First-principles data

According to HSE06 hybrid DFT, Co on Al's site in wurtzite AlN (space group P63mc) (charge 0, spin 2, about Cs symmetry, nucleus: Al with 4 N at 1.89 to 1.91 Å, 3.06 Å from the atom with the most spin) (remark: the isotropic part lacks core polarization) has a ²⁷Al Fermi contact coupling A<sub>iso</sub> of 3.22 MHz and an axial part b of the aluminum-27 hyperfine interaction (A∥ = A<sub>iso</sub> + 2b) of 0.86 MHz.